trigonal Ga5AlN2As4 (space group P3m1), neutral Ga-on-As antisite defect (site 3 of 4), 48-atom host supercell, chemical potentials taken from the elemental phases by PET-MAD-S 1.6 (machine-learned potential) => formation energy 1.88 eV
tetragonal La2Pd4BiSb3 (space group P-4m2), neutral interstitial Sb, 30-atom host supercell, chemical potentials taken from the elemental phases by r2SCAN+D3(BJ)-ATM => formation energy 1.98 eV